First-principles data

At the transition-state theory on optB88-vdW//r2SCAN+rVV10 level, the reaction OH* + aniline → NHPh* + H2O on amorphous SiO2 with 4.1 OH per 100 Å² of surface (1.45 nm² periodic slab, gas held at 10 Pa) (remark: r2SCAN+rVV10 missed its lab check on sticking probabilities; one patch of a glass that a learned potential made; the slab has a lower form) shows a lg(r_net / s⁻¹) per site, competing pathways excluded, T = 150 °C of -9.6, a lg(r_net / s⁻¹) per site, competing pathways excluded, T = 250 °C of -6.9, a lg(r_net / s⁻¹) per site, competing pathways excluded, T = 350 °C of -6.0 and a lg(r_net / s⁻¹) per site, competing pathways excluded, T = 450 °C of -5.3.
According to transition-state theory on optB88-vdW//r2SCAN+rVV10, the reaction [C2H3O2]* + Zr(NMe2)4 → NMe2* + [C2H3O2]Zr(NMe2)3* (Zr(NMe2)4 = tetrakis(dimethylamido)zirconium) at a full inhibitor layer of acetic acid (bound by AcOH → C2H3O2* + ½ H2; 7.4 per nm²), less one molecule per cell, on bare tungsten(110) (1.48 nm² periodic slab, gas held at 10 Pa) (remark: not checked against measurements; from a constrained structure, not a true saddle; the final products' energy is unknown; with estimated vibrations) has a lg(r_net / s⁻¹) per site, competing pathways excluded, T = 150 °C of -60.7, a lg(r_net / s⁻¹) per site, competing pathways excluded, T = 250 °C of -50.5 and a lg(r_net / s⁻¹) per site, competing pathways excluded, T = 350 °C of -43.5.